When Fe_2 on single-layer MoS2 (lowest form found, unreacted with the surface) is calculated with r2SCAN+rVV10 (remark: this method missed its lab check; rests on an intact structure that is metastable against reacting with the surface), the island binding energy per atom with respect to well-separated adatoms (> 0 if bound) is 0.16 eV, the detachment energy of one atom to an isolated adatom is 0.31 eV, the formation energy per atom relative to the bulk metal is 2.66 eV and the binding energy per atom relative to free atoms (positive = bound) is 2.22 eV.
We ran r2SCAN meta-GGA on Se on O's site in monoclinic HfO2 (space group P21/c) (on the O site with 3 Hf neighbours at a mean 2.08 Å, net spin 0 μB at charge +2 and 1 μB at charge +1) (remark: it has rearranged away from the named sites; one charge is never the lowest (negative U); such barriers missed their lab check, and real ones can be far lower) and found that its Marcus activation energy for electron capture by the defect in charge state +2 is 0.15 eV.